Computed values

At the r²SCAN level, RhCu2Zn6 (space group #12) shows a bare intraband plasma frequency ħω_p of 6.52 eV, a lowest principal unscreened plasma frequency of 5.88 eV, a lowest plasmon energy of 12.85 eV, a −Re(ε)/Im(ε) at a wavelength of 633 nm of 0.35, a solar energy absorption of an opaque layer of 29 % and a light transmittance τv of a 10 nm layer of 22 %.
According to r²SCAN, ZrRhPt (space group #194) has a ρλ along the worst axis of 18.5 ×10⁻¹⁶ Ω m².